Simulation summary

r2SCAN+U gives SrNi2(AsO4)2 [R-3] a net magnetic moment of 0.00 μB/atom. r2SCAN+U gives KV2O4(SeO3) [Pnma, No. 62] a net magnetic moment of 0.00 μB/atom.